Calculated properties

MAX-phase GaTa2C, Lu_Ta defect, 1 in 16; PET-OMat-S (machine-learned potential); substitution energy -0.08 eV
RuO2 (ruthenium oxide) in No. 12, N_O defect (site 1 of 3), 1 in 24; SevenNet-l3i5 (machine-learned potential); substitution energy 2.49 eV
Ru-Rh compound Ru4Rh5 in No. 139, Ni_Rh defect (next to 8 Rh and 4 Ru), 1 in 15; MACE-MPA-0 (machine-learned potential); substitution energy 0.37 eV
Ag-Cu-Al compound Ag2CuAl2 in No. 160, Pd_Cu defect, 1 in 7; SevenNet-0 (machine-learned potential); substitution energy -1.13 eV
Ba2GeBi2 in No. 12, Ca_Ba defect (10-fold site), 1 in 12; PET-MAD-S 1.6 (machine-learned potential); substitution energy 0.82 eV
Cd6S2Se3Te in Cm, P substituting for Se (site 2 of 3), 1 in 9; hybrid DFT (HSE06) (remark: doubtful: it includes the strain energy of another functional's geometry); substitution energy 2.56 eV
Nb-Rh-Cu-In compound NbRhCuIn in No. 216, vanadium-for-Nb substitution, 1 in 8; MACE-MPA-0+D3(BJ) (machine-learned potential); substitution energy 0.56 eV
ZnO in P3m1, Cd substituting for Zn (site 6 of 6), 1 in 18; vdW-DF-cx (remark: doubtful: it includes the strain energy of another functional's geometry); substitution energy 1.13 eV
Ga4AlSb5 in F222, Se substituting for Sb (site 3 of 3), 1 in 15; TM (remark: doubtful: it includes the strain energy of another functional's geometry); substitution energy -0.40 eV
CdIn2O4 (cadmium indium oxide) in No. 141, Ag_Cd defect, 1 in 4; MACE-MPA-0 (machine-learned potential); substitution energy 2.57 eV
TiHf2NbTe8 in P1, Br substituting for Te (site 8 of 8), 1 in 16; PET-OMAD-S (machine-learned potential) (remark: doubtful: it includes the strain energy of another functional's geometry); substitution energy -0.64 eV
Ag2O3 (silver oxide) in No. 43, Bi_Ag defect, 1 in 12; DFT (LDA) (remark: doubtful: it includes the strain energy of another functional's geometry); substitution energy -2.58 eV
Zr6PdIn in Pm-3, Cd substituting for In, 1 in 4; DFT (r2SCAN); substitution energy 0.83 eV
MgGa2 in I4/mmm, Zn substituting for Mg, 1 in 9; r²SCAN-L (remark: doubtful: it includes the strain energy of another functional's geometry); substitution energy 0.32 eV
Ca4OCl6 in No. 186, N_O defect, 1 in 4; r²SCAN+D3(BJ); substitution energy 6.23 eV
Cu2HgSnTe4 (copper mercury tin telluride) in No. 121, Ru_Sn defect, 1 in 4; DFT (r2SCAN); substitution energy 1.31 eV
Ti-Mn-Ru-Al compound TiMnRuAl in No. 216, Mo_Mn defect, 1 in 8; optPBE-vdW (remark: doubtful: it includes the strain energy of another functional's geometry); substitution energy 0.99 eV
Zr4HfCN4 in No. 107, S_N defect (site 2 of 4), 1 in 20; DFT (r2SCAN); substitution energy 2.17 eV
CdZnS2 (cadmium zinc sulfide) in No. 25, As_S defect (next to 4 Cd), 1 in 12; PET-OMat-S (machine-learned potential); substitution energy 2.12 eV
K2NiF4-type ZrBa2O4, Na_Ba defect, 1 in 10; DFT (r2SCAN) (remark: doubtful); substitution energy 4.76 eV
OsRb2F2Br4 in No. 12, Ga_Os defect, 1 in 4; DFT-PBEsol; substitution energy -2.96 eV
Ca-Y-Al compound CaY3Al8 in No. 160, Ga_Al defect (site 3 of 4), 1 in 32; hybrid DFT (HSE06); substitution energy -0.16 eV
HfNbZn2 in P4/mmm, Ta substituting for Hf, 1 in 8; hybrid DFT (HSE06); substitution energy 0.32 eV
Ge4SSe3 in No. 6, P_S defect (site 1 of 2), 1 in 4; MACE-MPA-0 (machine-learned potential) (remark: doubtful: it includes the strain energy of another functional's geometry); substitution energy 1.00 eV
luzonite (Cu3AsS4), Ge_As defect, 1 in 4; DFT (LDA) (remark: doubtful: it includes the strain energy of another functional's geometry); substitution energy -1.27 eV
Ga4In3AsSb6 in No. 8, S_Sb defect (site 1 of 6), 1 in 18; DFT-PBEsol (remark: doubtful); substitution energy -0.75 eV
CuAl2-type Ta2Ni in I4/mcm, Li substituting for Ni, 1 in 8; DFT (r2SCAN); substitution energy 2.61 eV
Sc5Ir6Sn in C2/m, Ti substituting for Sc (site 2 of 3), 1 in 10; DFT-PBEsol; substitution energy 0.43 eV
Ga4NP2Sb in Pmm2, Se substituting for Sb, 1 in 4; hybrid DFT (HSE06); substitution energy -1.15 eV
InTe (indium telluride) in No. 140, Sc_In defect (4-fold site), 1 in 16; hybrid DFT (HSE06) (remark: doubtful: it includes the strain energy of another functional's geometry); substitution energy -1.98 eV
ZnCdSSe in No. 25, Ga_Zn defect (site 2 of 3), 1 in 6; r²SCAN+D4; substitution energy 1.58 eV
Sr2Ta2O7 in Cmcm, K substituting for Sr (12-fold site), 1 in 8; rev-vdW-DF2 (remark: doubtful: it includes the strain energy of another functional's geometry); substitution energy 4.44 eV